Computed values

Calculations on RbLuMo2O8 in P-3m1 with DFT (r2SCAN) yield a density of 4.12 g/cm3, an energy above the lowest-energy combination of other phases of 16 meV per atom and a cohesive energy E_c of 5.83 eV/atom.